HSE06 gives alacranite (As8S9) (P2/c, monoclinic) a computed band gap E_g of 2.40 eV.
r2SCAN gives Li2RhO3 (lithium rhodate(IV)) (C2/m, monoclinic) a volume per atom of 8.8 A^3/atom.